Formula	Symmetry	Case	Method	Remark	Near-Fermi-level density of states (DOS, window half-width ≈ 0.2 eV) [states/eV per atom]
Ni2InSn2	-	(100) slab, thickness ≈ 9 Å, indexed as {100} in the underlying tetragonal cell, Bi substituted for the outermost Sn	WC	doubtful	0.528
TiSTe	#10	free-standing 2D crystal, 4L	rVV10	-	0.340
Nb3W3Mo2	#71	(100) surface, 9.0 Å thick film	r²SCAN+D3(BJ)-ATM	-	0.669
ScPo	P63/mmc	(11-20) surface, 6.0 Å film	BEEF-vdW	-	0.882